Calculated properties

Within DSH, Sc2O2S (P-3m1) is found to have a computed minimum direct band gap of 4.371 eV. CaZn4S4Se (R3m) was studied in DD-RSH-CAM, where its computed band gap equals 3.19 eV.